PBEsol ΔSCF on r2SCAN geometries predicts that Hf on Al's site next to interstitial H in alpha-Al2O3 (space group R-3c) (charge -2, atom: Al with 3 O at 1.79 to 1.84 Å, 2.1 Å from the defect) (remark: such values missed their lab check, which had only other elements) has an EB(Al 2p) − EB(Al 2p, perfect crystal) of -2.43 eV.
LAK with a full core hole on r2SCAN geometries predicts that an O atom (neighbours Ga at 1.84 Å (which has 4 O), Ga at 1.87 Å (5 O), Zn at 2.08 Å (4 O), Zn at 2.17 Å (5 O); 2.47 Å from the defect) at an O vacancy (charge +2; the missing O was bonded to 3 Ga; nearest metals Ga at 2.4 Å, Ga at 2.5 Å, Ga at 2.6 Å, Ga at 2.8 Å and Zn at 3.0 Å) in Ga-Zn-O in the amorphous phase (Ga:Zn at. ratio 2:1) (broadened by 1 eV, energy scale aligned to the experimental peak of ZnO) (remark: not checked against measurements; a learned potential made the glass; includes a lasting rearrangement of the glass) has a σ_peak (O K-edge absorption, 1st of 2 peaks) of 1.21 Mb and an oxygen K-edge photoabsorption cross section at peak 2 of 2 of 0.92 Mb.
DFT-r2SCAN gives diffusion of the N self-interstitial along the Σ17 (410)[001] symmetric tilt grain boundary in rock-salt TiN (remark: not checked against measurements) a segregation energy relative to the same defect in bulk TiN (negative = favourable) of -4.73 eV.
DFT-r2SCAN predicts that the F-decorated O vacancy close to the interface of Si₄O₅N₂ on Si(001) (z = 4.7 Å into amorphous Si₄O₅N₂, with z = 0 at interface 1) (remark: one site in one model; its depth differs with its charge; not checked against measurements) has a detachment energy of fluorine as a free atom, with the charge state staying at 0 of 5.95 eV, a fluorine binding energy referenced to the free atom for a Fermi level in the middle of the silicon band gap (positive when bound) of 5.95 eV and a fluorine binding energy referenced to the free atom for a Fermi level at the silicon conduction band edge (positive when bound) of 5.95 eV.
HSE06 on r2SCAN geometries gives an O atom (bonded to 1 In, 1 Ga and 1 Zn; 2.58 Å from the defect) at interstitial H (charge -1; as H on metal; nearest metals Ga at 1.6 Å, Zn at 2.7 Å, Ga at 3.1 Å, Ga at 3.2 Å and Zn at 3.3 Å) in amorphous In-Ga-Zn oxide (In:Ga:Zn = 1:4:1) (remark: such values missed their lab check; a learned potential made the glass; usually not the lowest form at this charge) a C_Q(¹⁷O) of 6.11 MHz.
LAK with a full core hole on r2SCAN geometries gives an O atom (neighbours Zn at 1.92 Å (which has 4 O), In at 2.05 Å (5 O), In at 2.12 Å (5 O); 2.47 Å from the defect) at an O vacancy (charge +2; the missing O was bonded to 3 In; nearest metals In at 2.2 Å, In at 2.4 Å, In at 2.7 Å, Zn at 2.9 Å and In at 3.4 Å) in In-Zn-O in the amorphous phase (In:Zn at. ratio 5:1) (broadened by 1 eV, energy scale aligned to the experimental peak of ZnO) (remark: not checked against measurements; a learned potential made the glass) a σ_peak (O K-edge absorption, 1st of 3 peaks) of 0.81 Mb, an oxygen K-edge photoabsorption cross section at peak 2 of 3 of 0.53 Mb and a σ_peak (O K-edge XAS, peak 3 of 3) of 0.52 Mb.
r2SCAN+rVV10 on r2SCAN geometries predicts that an extra Ag atom in amorphous Al2O3 (Fermi level at mid-gap) (remark: not checked against measurements; a learned potential made the glass) has an equilibrium charge state of 1 e.
LAK on r2SCAN geometries gives an O atom (bonded to 1 In and 3 Zn at 1.89 to 2.12 Å) in amorphous phase of In-Ga-Zn-O with 5:1:6 cation stoichiometry (quenched sample no. 7, free of defects) (remark: such values missed their lab check; a learned potential made the glass) a C_Q(¹⁷O) of 3.00 MHz.
r2SCAN+rVV10 predicts that the reaction O-H* + GeF4 → O-GeF3* + HF (first ligand exchange) on OH-terminated α-cristobalite SiO₂(101) with 4.9 OH nm⁻² as single silanols (simulation box cross-sectional area: 1.63 nm2) has a new Ge-O bond length in the product of 1.71 Å and a new H-O bond length in the product of 0.97 Å.
rev-vdW-DF2 predicts that Al(iPr-amd)Cl adsorbed on Al-terminated NiAl(100) (iPr-amd: N,N'-diisopropylacetamidinate) has a nearest-neighbor distance from adsorbate Al to surface Al of 2.49 Å, a shortest interfacial C–Al bond, adsorbate C to surface Al of 2.06 Å, a shortest interfacial N–Al bond, adsorbate N to surface Al of 2.02 Å, an Al–C bond length in the adsorbate of 2.50 Å, a maximum C-C bond length within the adsorbate of 1.53 Å and an Al–N bond length in the adsorbate of 1.97 Å.
r2SCAN molecular dynamics gives a knocked-on nitrogen atom in BN (hexagonal BN structure, atom with 3 B neighbours, 192 atoms at 0 K, lattice from r2SCAN+rVV10, recoil direction [1 -0.55 -0.45 -0.43] (45° from a bond), passing 0.6 Å from the N atom 5.0 Å along the path, one run with a 24.8 eV recoil) a PKA kinetic energy at t = 26.42 fs of 2.03 eV, a PKA kinetic energy at t = 39.91 fs of 1.94 eV, a PKA kinetic energy at t = 59.09 fs of 0.23 eV, a PKA kinetic energy at t = 87.46 fs of 0.17 eV and a PKA kinetic energy at t = 130.4 fs of 0.12 eV.
r2SCAN+rVV10 gives the antipolar Pbca phase of ZrO₂ with Be substituted on 3.12% of the cation sites and 1.56% of the O sites vacant for charge compensation (0% biaxial strain relative to the polar phase's (111) plane, lowest-energy orientation for this phase, one Zr₃₁BeO₆₃ SQS cell) (remark: not checked against measurements) a shortest edge length of the pseudo-cubic unit cell of 5.047 Å, an intermediate pseudocubic lattice constant of 5.093 Å and a long-axis lattice parameter of the pseudocubic cell of 5.271 Å.
G0W0@ωB97X-D3(BJ)//ωB97X-D3(BJ) predicts that gaseous GaH(NMe2)2 (name: bis(dimethylamido)hydridogallium) (remark: not checked against measurements) has an IE of occupied level 14, numbered from the top with degenerate levels merged of 22.6 eV, an IE of occupied level 15, numbered from the top with degenerate levels merged of 22.8 eV, an IE of occupied level 16, numbered from the top with degenerate levels merged of 25.5 eV and an IE of occupied level 17, numbered from the top with degenerate levels merged of 27.4 eV.
HSE06 on r2SCAN geometries predicts that GaAlAs2 (P-4m2) with Se on 6.25% of the As sites (1.4×10²¹ cm⁻³) (ordered alloy, periodic array of neutral dopants, at the undoped r2SCAN lattice, no spin-orbit coupling) (remark: not checked against measurements) has an electron Fermi energy (EF − Ec) from the unperturbed host band structure at the same carrier concentration of 0.515 eV and a N(EF) of the undoped host with rigid bands filled to the same electron concentration of 7e+21 per eV per cm³.
ωB97X-D3(BJ) predicts that the product complex of the gas-phase protolysis Ni(CH2CHCH2)Cp + PH3 → Ni(PH2)Cp + CH3CHCH2 (S = 0) has a d(Ni–C) for the bond broken by the reaction of 2.00 Å, a Ni–C Mayer BO (bond cleaved in the reaction) of 1.27, a d(H–P) for the bond broken by the reaction of 4.97 Å, a H–P Mayer BO (bond cleaved in the reaction) of 0.00, a Ni–P distance (bond formed in the reaction) of 2.20 Å and a MBO(Ni–P) for the bond formed during the reaction of 0.96.
r2SCAN ΔSCF predicts that an O atom (neighbours Ga at 1.82 Å (which has 4 O), In at 2.11 Å (5 O), In at 2.18 Å (5 O); 3.09 Å from the defect) at an O vacancy (charge 0; the missing O was bonded to 2 In and 1 Ga; nearest metals Zn at 1.5 Å, Ga at 1.8 Å, In at 2.2 Å, In at 2.4 Å and In at 3.7 Å) in amorphous phase of In-Ga-Zn-O with 1:2:1 cation stoichiometry (remark: not checked against measurements; a learned potential made the glass) has a ΔBE(O 1s) relative to the O mean in the defect-free film of 0.01 eV.
DFT (LDA) gives KTaO₃ crystallized in a perovskite lattice (single-domain (111) film, -2% epitaxial strain, R3̄m phase, pseudocubic setting a ≤ b ≤ c, T = 0 K, fixed strain) (remark: the same calculation in r2SCAN+rVV10 missed its lab check; the soft mode is very sensitive to the pseudopotentials) an orientationally averaged static dielectric constant of 109, an out-of-plane static dielectric constant of 133, an a-axis static dielectric constant of 109, a static dielectric tensor component εbb of 109 and a static k value in the c direction of 109.
PBEsol on r2SCAN+rVV10 geometries predicts that a free-standing (001) film of 6 cation layers cut from polar orthorhombic (Pca21) Hf0.5Zr0.5O2 (polar axis c, Hf and Zr in alternate planes, 1×2 cell, with 2 × (OH⁻ added on the positive face and H⁺ added on the negative face), doped with 1 Mg for Hf and 1 O vacancy per 53 Å² cell, dopants in the outermost cation layer at the polarization's positive face) (remark: the same calculation in r2SCAN+rVV10 missed its lab check; the doped film is only metastable with the dopants in the middle; includes a rearrangement of a face with the dopants in the middle) has a segregation energy relative to the film midplane, with E_seg < 0 meaning segregation is favourable of -0.569 eV per Mg.
DFT-PBEsol predicts that a single Ti adatom on 1.5% biaxially tensile-strained Rh(111) (remark: not checked against measurements) has an adatom migration barrier for hopping in the most favourable direction of 0.319 eV.
BEEF-vdW on rescaled rev-vdW-DF2 geometries predicts that Rh in place of one Ru atom 0.2 Å below the Ru/Si-terminated CsCl-type RuSi(110) surface (remark: the same calculation in rev-vdW-DF2 missed its lab check on pure metals) has a Rh-for-Ru substitution energy vs. solid rhodium and ruthenium of -0.45 eV and a seg. energy (ref. like site at depth 4.2 Å, negative favors this site) of -0.42 eV.
r2SCAN with half a core hole predicts that an O atom (of a hydroxyl; neighbours Ga at 1.88 Å (which has 5 O), Zn at 1.96 Å (4 O); H at 1.002 Å; 1.0 Å from the defect) at interstitial H (charge +1; as a hydroxyl; nearest metals Zn at 2.3 Å, Ga at 2.3 Å, Zn at 2.8 Å, Ga at 2.9 Å and Ga at 3.0 Å) in amorphous phase of In-Ga-Zn-O with 1:3:2 cation stoichiometry (broadened by 1 eV, energy scale aligned to the experimental peak of ZnO) (remark: not checked against measurements; a learned potential made the glass; includes a lasting rearrangement of the glass) has a maximum cross section σ_max of the sole O K-edge absorption peak of 1.61 Mb.
r2SCAN on HSE06 geometries gives vanadium at the Ga position in beta-Ga₂O₃ (space group C2/m, no. 12) (charge 0, spin 1, on the Ga site with 6 O at a mean 2.00 Å, about Cs symmetry, nucleus: Ga with 6 O at 1.94 to 2.08 Å, 3.11 Å from the atom with the most spin, mean of 2 alike) (remark: the isotropic part lacks core polarization; in a test radical the isotropic part was over 25% off the all-electron value) a Fermi contact term for ⁶⁹Ga of 25.6 MHz and a ⁶⁹Ga anisotropic hyperfine parameter b (A∥ = a + 2b) of 0.77 MHz.
rev-vdW-DF2 predicts that SiHCl₃* → SiHCl₂* + Cl* on tetragonal MoSi₂(112), Si-terminated, 1.8 C₆H₆ nm⁻² precoverage (slab area 1.65 × 10⁻¹⁴ cm² per cell) (remark: a lower path may have been missed; the saddle is mainly another motion than the bond's breaking) has a breaking Cl-Si bond distance at the TS of 2.11 Å, a TS imaginary mode frequency with a frozen slab (absolute value) of 150 1/cm, a Q_ads^TS (Bader, net) of -0.39 e and a zero-point energy contribution to the forward activation barrier of -0.09 eV.
DFT-r2SCAN predicts that a near-interface Si dangling bond with two Si and one Ge back-bonds in the HfO₂/SiO₂/Si-strained Si₀.₅Ge₀.₅(001) stack (0.5 Å into the Si0.5Ge0.5 from interface 1, the upper (001) face of Si0.5Ge0.5 against SiO2, total charge +1, reaction: Si-H → bare Si + H in a nearby bond) (remark: one path at one site in one model; the products have a lower arrangement; a carrier stays in the bands, so the reacting atoms have another charge; the same calculation in HSE06 missed its lab check) has a reverse barrier of 0.62 eV and an energy difference between final and initial states, E_f − Ei of 1.83 eV.
r2SCAN+rVV10 predicts that a (111) slab in vacuum with 5 cation layers cut from bulk rhombohedral HfO₂ (space group R3) (5.1 × 5.1 × 5.1 Å indexing cell, 1 HF adsorbed per 44 Å² cell on both top and bottom faces, faces labelled by as-cut polarization) (remark: not checked against measurements; the film left that phase as it relaxed, and what it became depends on the search) has a layer-resolved ECoN, cation layer 1 from the positive (P+) polar surface of 6.0, a layer-resolved ECoN, cation layer 2 from the positive (P+) polar surface of 6.8, a layer-resolved ECoN, cation layer 3 from the positive (P+) polar surface of 6.9, a layer-resolved ECoN, cation layer 4 from the positive (P+) polar surface of 6.8 and a layer-resolved ECoN, cation layer 5 from the positive (P+) polar surface of 6.0.
LAK ΔSCF on r2SCAN geometries predicts that an N atom (bonded to 4 Ti at 1.94 to 2.29 Å and 1 La at 2.40 Å; bonded to the added La; 0.3 Å into the electrode from the electrode's outer plane) at La on Ti's site (0.6 Å outside the electrode's outer plane) in a stack of monoclinic ZrO₂(010) slab contacted on both sides by TiN(001), with a surplus of 5.5 O atoms nm⁻² (remark: atoms' shifts narrowly missed their lab check; one small model of the interface) has a change in the same atom's N 1s binding energy on introducing the defect of -0.46 eV.
r2SCAN with HSE06 band edges gives Si at the In position in ordered In₀.₂₅Al₀.₇₅P (space group P4̄3m, no. 215) (chemically ordered alloy, elemental reservoirs (Δμi = 0 for all species)) (remark: not checked against measurements) a formation energy ΔEf with the Fermi level at the center of the bandgap of 0.33 eV and a ground-state defect charge for EF − EV = Eg/2 of 1 e.
DFT-HSE06 gives vanadium at the Hf position in hafnon (HfSiO₄) (charge -2, spin 3/2, about C2v symmetry, nucleus: Si with 4 O at 1.60 to 1.64 Å, 3.49 Å from the atom with the most spin, mean of 2 alike) (remark: the isotropic part lacks core polarization) a ²⁹Si Fermi contact term of -1.53 MHz and a ²⁹Si anisotropic hyperfine parameter b (with A∥ = a + 2b) of -0.37 MHz.
DFT-HSE06 predicts that Zn on Si's site in zinc-blende SiGe (space group F-43m) (an ordered alloy, net spin 2 μB at charge 0 and 1 μB at charge -1) (remark: the spin is unsure; depends on the cell's size) has a (0/−1) acceptor level above the valence band of 0.16 eV and a (0/−1) acceptor level below the conduction band of 0.93 eV.
binary-encounter-Bethe (BEB) theory on G0W0 levels//ωB97X-D3(BJ) gives gaseous MoMeF4 (name: tetrafluoro(methyl)molybdenum) (remark: not checked against measurements) a peak electron-impact total ionization cross section (TICS) of 12.0 Å² and an electron energy at the ionization cross section maximum of 102 eV.
HSE06 on r2SCAN geometries predicts that Ta on Si's site at the Si core of the Frank partial of vacancy type in SiC (space group P63mc) (4H polytype, Burgers vector 1/4[0001], line along ⟨11-20⟩, fault plane (0001), lowest core structure found, one defect per 12.3 Å of line) (remark: the same calculation in r2SCAN missed its lab check in Si) has an Eb to the dislocation (Eb > 0 attractive), EF − E_VBM = 0.59 eV of 1.25 eV and an Eb to the dislocation (Eb > 0 attractive), EF − E_VBM = 2.27 eV of 1.80 eV.
DFT-HSE06 gives Zn_Hf defect near the interface between amorphous HfO₂ and the amorphous In₃GaZn₂O₈ beneath it (2.0 Å from interface 1 in a-HfO₂, coordinated by 8 O) (remark: one site in one model; a metastable level; includes a wider rearrangement of the stack; involves a charge at which the stack's own anions bond to each other; not converged with the cell's size; this method missed its lab check; includes rebonding) a mass-weighted displacement ΔQ between charge states 0 and -1 of 33.6 amu^½ Å.